Simulation summary

rev-vdW-DF2 gives the reaction Ni(CH2CHCH2)* + H* → Ni* + CH3CHCH2* on Al/Ni-terminated NiAl(110) (remark: the saddle is only one stage's, and another may be higher; DFT didn't follow the whole path) a Ni-C bond length in the transition state (breaking bond) of 2.75 Å, a carbon-hydrogen distance in the activated complex (bond being formed) of 1.10 Å, an imaginary frequency of the transition state (magnitude, rigid slab) of 54 cm-1, a net charge on the adsorbate at the saddle point (Bader partitioning) of -1.05 e and a ZPVE correction to the forward barrier height of 0.08 eV. rev-vdW-DF2 gives the reaction Ni(EtCp)* → Ni* + (EtCp)* on Ni/Si-terminated NiSi(111) (remark: the saddle has no imaginary mode on a rigid slab; DFT didn't follow the whole path) a Ni-C bond length in the transition state (breaking bond) of 3.16 Å, a net charge on the adsorbate at the saddle point (Bader partitioning) of -1.01 e and a ZPVE correction to the forward barrier height of -0.03 eV.